First-principles data

HfTiN2 (P63/mmc) was studied in r²SCAN, where its calculated density equals 10.03 g cm⁻³, its E_coh per atom equals 7.03 eV per atom and its density of states at the Fermi level equals 0.264 per eV per atom. rhombohedral Sr6CaZrB6O18 (R-3, #148) was studied in r²SCAN+rVV10, where its calculated density equals 4.18 g cm⁻³, its ΔE vs. competing phases equals -1 meV/atom and its E_coh per atom equals 6.58 eV per atom. Within r²SCAN, rhombohedral Tc2Mo2Ti3 (R-3m, #166) is found to have a calculated density of 8.30 g cm⁻³, a ΔE vs. competing phases of -29 meV/atom, an E_coh per atom of 5.81 eV per atom and a density of states at the Fermi level of 0.64 per eV per atom. Measurements on CaSi2B2O8 (Pnma) find a density of 3 g/cm³ (danburite, 298 K, specific gravity). Within r²SCAN, CaSi2B2O8 (Pnma) is found to have a calculated density of 2.99 g cm⁻³ and an E_coh per atom of 6.57 eV per atom. Within optB86b-vdW, tetragonal Hf3Se2 (I4/mmm, #139) is found to have a calculated density of 11.00 g cm⁻³, a ΔE vs. competing phases of 37 meV/atom and a density of states at the Fermi level of 0.33 per eV per atom. Within HSE, Sr4HfTi3O12 (P4/mnc) is found to have a calculated density of 5.84 g cm⁻³ and a ΔE vs. competing phases of 18 meV/atom. Within r²SCAN, Ti6C5 (C2/m) is found to have a calculated density of 4.72 g cm⁻³, a ΔE vs. competing phases of -23 meV/atom, an E_coh per atom of 7.00 eV per atom and a density of states at the Fermi level of 0.27 per eV per atom. trigonal Al4Be15O21 (P31m, #157) was studied in r²SCAN, where its calculated density equals 3.25 g cm⁻³, its ΔE vs. competing phases equals 53 meV/atom and its E_coh per atom equals 6.29 eV per atom. trigonal Zn2CaN2 (P-3m1, #164) was studied in r²SCAN, where its calculated density equals 5.39 g cm⁻³, its ΔE vs. competing phases equals -95 meV/atom and its E_coh per atom equals 3.47 eV per atom. In the lab, MgAl2O4 (spinel, Fd-3m) shows a density of 3.6 g/cm³ (298 K). MgAl2O4 (P4122) was studied in r²SCAN+U, where its calculated density equals 3.64 g cm⁻³. cubic Be3Cd4Si3O12Se (P-43n, #218) was studied in r²SCAN, where its calculated density equals 4.47 g cm⁻³ and its E_coh per atom equals 5.28 eV per atom. Within r²SCAN+rVV10, trigonal GaMgS2Cl (P-3m1, #164) (no spin) is found to have a calculated density of 3.05 g cm⁻³ and an E_coh per atom of 3.88 eV per atom. Within r²SCAN+rVV10, tetragonal ordered RbLiSe0.5S0.5 (P4mm, #99) is found to have a calculated density of 3.33 g cm⁻³, a ΔE vs. competing phases of 6 meV/atom and an E_coh per atom of 3.17 eV per atom. Within r²SCAN+rVV10, rhombohedral Al2La2Si2As (R-3m, #166) is found to have a calculated density of 4.61 g cm⁻³, an E_coh per atom of 4.95 eV per atom and a density of states at the Fermi level of 0.279 per eV per atom. Within r²SCAN+rVV10, triclinic AsTe3 (P-1, #2) is found to have a calculated density of 5.44 g cm⁻³, a ΔE vs. competing phases of 66 meV/atom and an E_coh per atom of 2.58 eV per atom. Within r²SCAN+rVV10, cubic PtMgTe (F-43m, #216) is found to have a calculated density of 9.08 g cm⁻³, a ΔE vs. competing phases of 77 meV/atom, an E_coh per atom of 4.19 eV per atom and a density of states at the Fermi level of 0.13 per eV per atom. Experimentally, PbO (phase not stated) has a cohesive energy of 661.5 kJ/mol, or 3.428 eV per atom (298.15 K, atomisation enthalpy at 298 K). Experimentally, PbO (red, tetragonal (litharge), P4/nmm) has a density of 9.35 g/cm³ (303 K, X-ray). Within r²SCAN, orthorhombic lead monoxide (Aem2, #39) is found to have a calculated density of 9.12 g cm⁻³, a ΔE vs. competing phases of 21 meV/atom and an E_coh per atom of 4.06 eV per atom. Within r²SCAN+rVV10, monoclinic Be4ZnSe5 (P2_1, #4) is found to have a calculated density of 4.57 g cm⁻³, a ΔE vs. competing phases of 11 meV/atom and an E_coh per atom of 3.98 eV per atom. Within r²SCAN+rVV10, triclinic HgU2O16Se3 (P-1, #2) is found to have a calculated density of 5.87 g cm⁻³, a ΔE vs. competing phases of 23 meV/atom and an E_coh per atom of 4.61 eV per atom. orthorhombic NiCo2W2TaB3 (Amm2, #38) was studied in r²SCAN, where its calculated density equals 13.41 g cm⁻³, its ΔE vs. competing phases equals 88 meV/atom, its E_coh per atom equals 6.67 eV per atom and its density of states at the Fermi level equals 0.60 per eV per atom. Within r²SCAN, NiIr2 (Immm) is found to have a calculated density of 18.81 g cm⁻³, a ΔE vs. competing phases of 7 meV/atom, an E_coh per atom of 6.31 eV per atom and a density of states at the Fermi level of 1.02 per eV per atom. Within r²SCAN+rVV10, triclinic MgCaP8 (P-1, #2) is found to have a calculated density of 2.44 g cm⁻³, a ΔE vs. competing phases of 30 meV/atom and an E_coh per atom of 3.72 eV per atom. tetragonal Ga4Pt3Cs (P4/mmm, #123) was studied in r²SCAN, where its calculated density equals 8.99 g cm⁻³, its E_coh per atom equals 4.13 eV per atom and its density of states at the Fermi level equals 0.355 per eV per atom. triclinic Bi16O25 (P1, #1) was studied in r²SCAN, where its calculated density equals 8.91 g cm⁻³, its ΔE vs. competing phases equals 23 meV/atom and its E_coh per atom equals 3.86 eV per atom.